Calculated properties

Formula & Symmetry & System & Method & Remark & Result \\
\hline
tetragonal In$_2$SbSe & #123 & - & PBEsol & without LO-TO splitting & highest zone-center phonon frequency 167 cm-1 \\
monoclinic Ga$_3$AlN$_3$As & #6 & - & SOGGA11 & - & volume 13.5 Å³/atom \\
monoclinic C$_2$F$_6$S & #11 & - & HSE06+D3(BJ) & without LO-TO splitting & highest zone-center phonon frequency 1878 cm-1 \\
BC8 Si & - & (111) plane strained biaxially by +0.5% & PBEsol & - & energy relative to the unstrained cell 0.515 meV/atom; mean in-plane stress, positive in tension 0.924 GPa \\
monoclinic Ta$_2$Ru$_2$IrCo$_3$ & #12 & - & HISS+SOC & - & density of states within about 0.2 eV of the Fermi level 0.460 states/eV per atom \\
Ru2RhNiAl4 & Pmm2 & - & optB86b-vdW & - & density of states within about 0.2 eV of the Fermi level 0.233 states/eV per atom \\
trigonal Mg$_3$RhCu$_2$ & #164 & - & HSE06 & doubtful: it includes the strain energy of another functional's geometry & formation energy -0.29 eV/atom \\
hexagonal Ti$_4$SbN$_2$S & #187 & lattice fixed to that of Ti$_4$AsN$_2$S & SCAN & - & calculated band gap 0.00 eV \\
cubic IrPdCuGa & #216 & - & MS0 & - & formation energy -0.32 eV/atom \\
monoclinic CoFI & #11 & - & BEEF-vdW & - & formation energy -0.98 eV/atom \\
orthorhombic TaNb$_2$ & #65 & - & HSE06 & - & density of states within about 0.2 eV of the Fermi level 1.160 states/eV per atom \\
orthorhombic Cs$_2$AuAs & #63 & (001) plane strained biaxially by +1.5% & PBEsol & doubtful & mean electronic relative permittivity 7.567; long-wavelength refractive index (mean over directions) 2.751 \\